* tetragonal La-Cu-Sn compound LaCu2Sn2(112) surface in P4/nmm: RPBE Ead of N using RPBE -0.11 eV
* tetragonal cerium thorium silicide (CeThSi4) in I-4m2, (112)-oriented surface: RPBE Ead of N using RPBE -1.04 eV
* orthorhombic Mn-Fe compound Mn13Fe3(011) surface in Amm2: RPBE (remark: relaxed again to an a axis 12% longer than its try's) Ead of N using RPBE -1.46 eV
* tetragonal scandium hafnium nitride (Sc2HfN3) in I4/mmm: RPBE (remark: +1.01 eV on another face) Ead of N using RPBE 0.72 eV
* tetragonal Sr-Zn-In compound SrZnIn3(112) surface in I4mm: RPBE (remark: relaxed again to a volume 9% larger than its try's) Ead of N using RPBE 0.75 eV
* hexagonal Sc-Co-Bi compound Sc6CoBi2(10-10) surface in P-62m: RPBE Ead of N using RPBE -2.79 eV
* orthorhombic scandium germanide (Sc2Ge) in Pnma, (210)-oriented surface: RPBE Ead of N using RPBE -2.75 eV
* monoclinic hafnium nickel phosphide (Hf2NiP) in P2_1/m, (012)-oriented surface: RPBE Ead of N using RPBE -1.67 eV, Ead of O using RPBE -2.08 eV, RPBE adsorption energy difference E_ads(N) − E_ads(O) 0.41 eV